an N dangling bond (backed by two Si) near the interface of Si3N4 on Si(001), 0.1 Å into the amorphous Si3N4 from interface 2
functional: HISS
remark: one site in one model; shallow levels aren't counted
stable charge state q for EF = EV (Si): 0.00 e
stable defect charge at the n-type limit of the Si gap (EF = E_CBM): -1 e

V_O near the interfaces of a HfO2/SiO2 bilayer on Si(110), within the amorphous HfO2 layer, at a distance of 1.5 Å from its first boundary with SiO2 (interface 2), site with 3 nearest-neighbor Hf
functional: HISS
remark: one site in one model; shallow levels aren't counted; a lower structure may be missing
stable charge state q for EF = EV (Si): 2 e
stable defect charge at the n-type limit of the Si gap (EF = E_CBM): 0.00 e

interstitial H near the interface of SiO2 on Si(001) under 1.5% biaxial tension, 8.2 Å from interface 1 into the Si, q = +1: bonded to 2 Si, q = -1: bonded to 1 Si
functional: TASK
remark: one site in one model; shallow levels aren't counted
stable charge state q for EF = EV (Si): 1 e
stable defect charge at the n-type limit of the Si gap (EF = E_CBM): -1 e

interface between Si4O5N2 and Si(001), Si dangling bond (backed by three Si, a centre of the Pb family) with added S near the interface, distance from interface 1 into the Si: 0.9 Å
functional: r²SCAN
remark: one site in one model; shallow levels aren't counted; a lower structure may be missing; the passivant also bonds to other atoms; a nearby site is lower; a lower state of another sort isn't counted; includes a wider rearrangement of the stack
stable charge state q for EF = EV (Si): 1 e
stable defect charge at the n-type limit of the Si gap (EF = E_CBM): -1 e

an O vacancy near the interface of Hf0.5Zr0.5O2/SiO2 on Si(001), 2.6 Å into the amorphous SiO2 from interface 3, the second interface of SiO2 with Hf0.5Zr0.5O2, at a site bonded to 1 Hf + 1 Si
functional: HSE
remark: one site in one model; shallow levels aren't counted
stable charge state q for EF = EV (Si): 2 e
stable defect charge at the n-type limit of the Si gap (EF = E_CBM): 0.00 e

Si vacancy defect near the (001) Si/HfO2 interface, on the Si side, 4.6 Å from interface 1 (HfO2 on the top (001) face of Si), site with 4 Si nearest neighbors
functional: HSE
remark: one site in one model; shallow levels aren't counted; the defect moves or rebonds away from this site
stable charge state q for EF = EV (Si): 0.00 e
stable defect charge at the n-type limit of the Si gap (EF = E_CBM): -1 e